Calculated properties

PBEsol + Landauer transport gives the boundary in a bicrystal of WC-type TaN twinned on (21-34) (remark: the same calculation in r2SCAN missed its lab check on pure metals' clean boundaries; a lower structure may exist; sensitive to the cell, as the crystal has few channels) a spin-up specific resistance of 247 fΩ m² and a spin-resolved specific resistance (spin down) of 127 fΩ m².